Compound	Case	Method	Aluminum-27 nuclear quadrupole coupling eQV_zz/h [MHz]	N↑ − N↓ in the atom's Voronoi cell [electrons]
w-aluminium nitride	Mn_Al, charge -1, spin 5/2, about C3v symmetry, nucleus: Al with 4 N at 1.84 to 1.91 Å, 3.08 Å from the atom with the most spin, mean of 3 alike	PBEsol on HSE06 geometries	-4.11	0.012